First-principles data

At the r2SCAN meta-GGA level, a Hf-for-Ta substitution (site 1 of 2) in Bi4Ta2O11 (P-1, triclinic) (on 1 of 4 sublattice sites) (remark: doubtful: two programs disagree under PBEsol) shows a ΔE_sub of 0.4 eV.
According to r²SCAN+SOC, a La-for-Y substitution in Mg2YGe2 (I4/mmm, tetragonal) (on 1 of 5 sublattice sites) has a ΔE_sub of -0.6 eV.
At the HSE06+D3(BJ) level, Sn substituting for S in GeS2 (P42/nmc) (1 in 16) (remark: doubtful: it includes the strain energy of another functional's geometry) shows a ΔE_sub of 1.6 eV.
At the DFT (PBEsol) level, a Zn-for-Ag substitution (next to 4 Ag and 8 Al) in Ag3Al5 (P-4m2, tetragonal) (on 1 of 12 sublattice sites) shows a ΔE_sub of 0.2 eV.
At the DFT (PBEsol) level, an As-for-P substitution in pyrite PtP2 (on 1 of 32 sublattice sites) shows a ΔE_sub of 0.5 eV.
At the DFT (PBEsol) level, Bi substituting for Sn in SnTi3O7 (P21/m) (1 in 4) (remark: doubtful) shows a ΔE_sub of 0.8 eV.
At the r²SCAN+rVV10 level, an Au-for-Co substitution in delafossite PdCoO2 (on 1 of 7 sublattice sites) shows a ΔE_sub of 6.1 eV.
At the BEEF-vdW level, an In-for-Sc substitution in NiAs-type ScTe (P63/mmc, hexagonal) (on 1 of 18 sublattice sites) shows a ΔE_sub of 1.9 eV.
According to PET-MAD-S 1.6 (machine-learned potential), Sc substituting for Zr in Hf2ZrC2 (R-3m) (1 in 7) has a ΔE_sub of 0.5 eV.
At the DFT (PBEsol) level, an Al-for-Cr substitution in CrSnO2 (P63/mmc, hexagonal) (on 1 of 8 sublattice sites) shows a ΔE_sub of -2.5 eV.
According to DFT (PBEsol), a Sn-for-Pb substitution in Y2Au2Pb (P42/mnm, tetragonal) (on 1 of 8 sublattice sites) has a ΔE_sub of -0.4 eV.
According to r2SCAN meta-GGA, a P-for-S substitution (site 3 of 3) in CdS (R3m, rhombohedral) (on 1 of 12 sublattice sites) has a ΔE_sub of 2.6 eV.